Calculated properties

[optB88-vdW] WMo3VC5 in Amm2, +2% uniaxial strain along [001]: mean density of states in a window of roughly ±0.2 eV centred on EF = 0.390 states/eV per atom